First-principles data

When the antiphase boundary on (100) in TiAl [P4/mmm] (with a shift of 1/2[011]) is calculated with RPBE on r2SCAN geometries (remark: the same calculation in r2SCAN missed its lab check), the fault energy per unit area is 304 mJ/m².
We ran HSE06-D3(BJ) on r2SCAN+rVV10 geometries on 2L-HfS2 (antiparallel, AbC AcB → AbC BaC sliding) (at -2% biaxial strain, sites lettered from the bottom, anions in capitals) (remark: not checked against measurements) and found that its electrostatic potential step change (top − bottom, in vacuum) is -77.5 mV and its 2D ferroelectric polarization (half the magnitude of the out-of-plane dipole change per area on switching) is 0.343 pC/m.
We ran ωB97M-V//ωB97X-D3(BJ) on gaseous n-C6H14 (name: hexane) and found that its energy of the relaxed cation relative to the cation at the neutral geometry is -0.87 eV.
When the reaction C2H5S* → C2H4 + S* + H* at a full inhibitor layer of ethanethiol (bound by EtSH + OH* → C2H5S* + H2O; 4.5 per nm²) on amorphous Al2O3 with 7.2 OH per nm² (1.11 nm² cell) is calculated with transition-state theory on HSE06-D3(BJ)//r2SCAN+rVV10 (remark: r2SCAN+rVV10 missed its lab check on layers' densities and losses; one patch of a glass that a learned potential made; the slab has a lower form; with estimated vibrations), the log10(kf/s⁻¹) at 250 °C is -9.7.
We ran r2SCAN+rVV10 on the band of the antisymmetric Ge-H stretch of GeH3 bonded to Ge (2 modes per cell) at the reacting site after the step GeH4(g) → GeH3* + H* (at neighbouring atoms of two dimers in one row (bare Ge and bare Ge)) on clean Si(001)-2×1 (2.4 nm² cell) (remark: not checked against measurements; this method's intensities are noisy on Si and Ge, and weak ones by twofold or more; the product may have lower forms) and found that its IIR per cell (E ⊥ surface) is 10 km/mol.
We ran DFT-r2SCAN on an O vacancy near the interface of SiO2 on Si0.75Ge0.25(001) at the in-plane lattice constant of Si (2.0 Å into the amorphous SiO2 from interface 1, total charge 0, reaction: Si-Si + H2 → Si-H + H-Si) (remark: one path at one site in one model; may include a change elsewhere in the stack; the reactants have a lower arrangement; not checked against measurements) and found that its energy barrier from the initial state to the transition state is 1.80 eV and its reaction energy (negative = exothermic) is -0.57 eV.
We ran rev-vdW-DF2 on the reaction IrF* + H* → Ir* + HF* on Al/Ir-terminated IrAl(110) (remark: this method puts whole depositions too far uphill) and found that its ΔE_rxn (species adsorbed separately) is 1.17 eV.
When Au on Cd's site in zinc-blende CdTe [F-43m] is calculated with DFT-HSE06 (remark: spin-orbit coupling matters here, and is left out; less sure for a partly filled d or f shell), the charge-state transition level (0/-) referenced to the VBM is 0.38 eV and the charge-state transition level (0/-) under the CBM is 1.19 eV. When CdTe (F-43m) is measured, the defect level above the valence band is 263 meV (for Au, acceptor on Cd site, 1s3/2 ground state).
We ran PBE0-D3(BJ)//ωB97X-D3(BJ) on the gas-phase dissociative ionization e⁻ + AsHBr2 → AsBr2 + H⁺ + 2 e⁻ (remark: not checked against measurements) and found that its minimum energy thermochemically required for the reaction at 0 K is 16.27 eV.
When MeNH2 adsorbed on bare C54-TiSi2(001) (coverage 0.64 per nm², intact) is calculated with rev-vdW-DF2 (remark: not checked against measurements; the thin slab distorts; the surface is metastable, as it has a lower form), the adsorption energy (negative if bound) is -1.42 eV.
When O segregated at the Σ7 (321)[-111] symmetric tilt grain boundary in fcc Ir (one solute atom per 0.83 nm²) is calculated with DFT-PBEsol (remark: only its sign in r2SCAN was checked against measurements), the Rice-Wang strengthening energy per solute atom (positive = strengthening, negative = embrittling), solute in its most stable site on either fracture surface is -3.38 eV.
We ran DFT-r2SCAN on the 28 In atoms in amorphous indium gallium zinc oxide with an atomic ratio of In:Ga:Zn = 2:2:1 (defect-free, quenched sample 2) (remark: not checked against measurements; a learned potential made the glass) and found that its one-sigma scatter of initial-state 1s BE shifts among In atoms is 0.29 eV, its minimum initial-state ΔBE(In 1s) referenced to the average BE is -0.57 eV and its highest initial-state In 1s core-level shift (CLS) with respect to the atoms' mean binding energy is 0.72 eV.
We ran scalar-relativistic r2SCAN on a neutral Mn atom interacting with a neutral Ir atom in vacuum (lowest electronic state found, relative to the separate atoms) (remark: not checked against measurements) and found that its energy relative to the separated atoms at R = 0.3 Å is 10567.8 eV, its energy relative to the separated atoms at R = 0.35 Å is 7013.1 eV, its energy relative to the separated atoms at R = 0.4 Å is 4753.2 eV, its energy relative to the separated atoms at R = 0.45 Å is 3321.5 eV, its energy relative to the separated atoms at R = 0.5 Å is 2387.2 eV and its energy relative to the separated atoms at R = 0.6 Å is 1295.2 eV.
We ran optB88-vdW//rev-vdW-DF2 on the fragmentation of surface-bound Mo(H2O)N into surface-bound MoN and H2O on the (001) face of beta-Mo2N terminated by molybdenum and nitrogen (remark: the same calculation in rev-vdW-DF2 missed its lab check) and found that its ETS − EIS, with the adsorbed reactant as initial state is 0.55 eV.
We ran PW6B95-D3(BJ)//ωB97X-D3(BJ) on the gas-phase ligand exchange TiCl4 + Al(CH3)3 → Ti(CH3)Cl3 + Al(CH3)2Cl (remark: not checked against measurements) and found that its ΔrH(298 K) is -17.4 kJ/mol.
When Mo (bcc) sigma-5 (210)[001] symmetric tilt boundary containing B (one solute atom per 0.89 nm²) is calculated with DFT-r2SCAN (remark: only its sign was checked against measurements), the ΔW_sep per solute atom (Rice-Wang), as-cleaved solute site, negative for embrittlement is 0.26 eV and the solute-induced change in work of separation, without solute migration to a more stable surface site is 0.05 J/m².
When an In atom (with a share of the trapped electrons; neighbours O at 2.08, 2.13 and 2.15 Å; nearest metal Ga at 2.66 Å; 4.68 Å from the defect) at interstitial H (charge -1; as a hydroxyl; nearest metals Zn at 2.4 Å, Zn at 2.4 Å, Zn at 2.5 Å, In at 2.7 Å and Ga at 2.8 Å) in amorphous InGaZnO4 (a-InGaZnO4) is calculated with DFT-r2SCAN (remark: a learned potential made the glass; metals trap two of the electrons, and in HSE06 such forms are almost never as stable as charge +1; includes a lasting rearrangement of the glass), the increase in s-electron count within the atomic sphere relative to the same atom without the defect is 0.14.
We ran PBE0-D3(BJ)//ωB97X-D3(BJ) on the gas-phase ion-pair formation e⁻ + Ta(NEt)H3 → Ta(NEt)H2⁺ + H⁻ + e⁻ (remark: not checked against measurements) and found that its minimum energy thermochemically required for the reaction at 0 K is 9.72 eV.
When electron-impact polar dissociation of Mg(NH2) gas to NH2⁻ + Mg⁺ is calculated with B2GP-PLYP-D3(BJ)//ωB97X-D3(BJ) (remark: not checked against measurements), the minimum energy thermochemically required for the reaction at 0 K is 8.83 eV.
When interstitially incorporated Al in amorphous HfSiO4 (charge +1, mean over cells) is calculated with DFT-r2SCAN (remark: a learned potential made the glass), the q_Bader(Al) at the migration saddle is 1.68 e, the N↑ − N↓ at the saddle point of migration is 0 Bohr magnetons, the nearest-neighbour distance of Al at the migration saddle point is 1.82 angstrom and the strain energy of the glass at the transition state of migration is 4.86 eV.
We ran PBEsol on r2SCAN+rVV10 geometries on a freestanding anatase-phase (I41/amd) TiO2 nanosheet with (101) faces and 4 cation layers (2×1 cell, with 1 H2O taken up on each face per 39 Å² cell) (remark: not checked against measurements; sensitive to the arrangement of H) and found that its absolute difference in E_vac between the top and bottom surfaces is 0.00 eV.
We ran optB88-vdW//rev-vdW-DF2 on CH3CH(CH2)CH3 adlayer on the Al-terminated θ-CuAl2(001) surface (1.46 nm² cell) (remark: not checked against measurements; the surface itself rearranges; at best metastable in rev-vdW-DF2; may be far too high, as forms that rebuild the surface were set aside) and found that its integral formation energy per adsorbate at 6.2 nm⁻², CH4(g)/H2(g) references is 2.70 eV.
We ran ωB97X-D3(BJ) on gaseous AlOF2 (name: difluorooxoaluminium) and found that its zero-point energy correction is 0.204 eV.
When the decomposition of adsorbed AlCp(N(CH3)2)2 to adsorbed AlCp(N(CH3)2) and adsorbed N(CH3)2 on the Al/Co-terminated (110) surface of CoAl is calculated with rev-vdW-DF2 (remark: this method missed its lab check; the program warned about an electronic state), the ETS − EIS, with the adsorbed reactant as initial state is 0.69 eV.